Simulation summary

We ran DFT-HSE06 on Pt5Al intermetallic [#12] and found that its theoretical bandgap is 0.00 eV.